Formula, Symmetry, Case, Functional, Remark, Lowest antisite pair formation energy [eV]
Hg3CdTe4, "P-43m, #215", -, r²SCAN, -, -0.01
IrAl3, "P63/mmc, #194", -, r²SCAN, -, 1.75
CsCuHfTe3, "Cmcm, #63", elements: metals, r2SCAN+rVV10, another defect is cheaper, 1.68
Cu2BeSnTe4, I-42m, elements: metals, r2SCAN+rVV10, -, 0.13
rock-salt InAs, "Fm-3m, #225", -, r²SCAN, -, 0.74
RbNa3Hg, "P21/m, #11", -, r2SCAN+rVV10, -, 0.16
Ba2CdAs2, "Cmc21, #36", -, r2SCAN+rVV10, -, 2.58
Ca2IrB, "R3m, #160", -, r2SCAN+rVV10, -, 1.51